## NbO–BAs(110) interface
r2SCAN meta-GGA results
interface energy: -0.51 J/m²